* bare (110) surface of rutile SnO<sub>2</sub>, top Sn atom (originally bonded to 5 O) carrying 2 OCH3 (the surface has 2 H on its O atoms), in-plane supercell area: 1.29 nm2: r2SCAN+rVV10 (remark: a state may be metastable; sensitive to the slab's thickness) atoms-in-molecules (AIM) Bader charge of Sn 2.50 e, total net charge on the ligands (Bader) -1.20 e, displacement of the Sn atom toward the vacuum 1.10 Å, minimum bond length of the Sn atom to the surface 2.03 Å, no. of Sn-surface bonds left 4
* monoclinic ZrO<sub>2</sub>, tin on the zirconium site (SnZr): DFT-r2SCAN (remark: this charge state isn't settled) Bader charge on Sn for defect charge state q = +2 2.60 e
* 4H-SiC in P6<sub>3</sub>mc, tin on the silicon site (SnSi), at the 2b Wyckoff position with 4 C nearest neighbours, average distance 1.89 Å: DFT-r2SCAN Bader charge on Sn for defect charge state q = 0 1.60 e
* (001) facet of SnF<sub>4</sub>, top Sn atom (originally bonded to 6 F) carrying 1 PMe3, in-plane supercell area: 1.65 nm2: r2SCAN+rVV10 (remark: a state may be metastable) atoms-in-molecules (AIM) Bader charge of Sn 2.47 e, total net charge on the ligands (Bader) 0.68 e, displacement of the Sn atom toward the vacuum 0.21 Å, minimum bond length of the Sn atom to the surface 2.11 Å, no. of Sn-surface bonds left 5
* 2H-WS<sub>2</sub>, tin on the sulfur site (SnS): r2SCAN+rVV10 Bader charge on Sn for defect charge state q = +1 0.76 e, Bader charge on Sn for defect charge state q = -1 0.41 e, Bader charge on Sn for defect charge state q = -2 0.28 e
* CuAu-ordered AlGaAs<sub>2</sub>, tin on the arsenic site (SnAs), atomically ordered alloy: DFT-r2SCAN Bader charge on Sn for defect charge state q = -1 -1.10 e
* zinc-blende GeSi, tin on the germanium site (SnGe): DFT-r2SCAN Bader charge on Sn for defect charge state q = 0 0.17 e
* zinc-blende AlP in F-43m, tin on the phosphorus site (SnP): DFT-r2SCAN Bader charge on Sn for defect charge state q = 0 -1.77 e, Bader charge on Sn for defect charge state q = -1 -2.22 e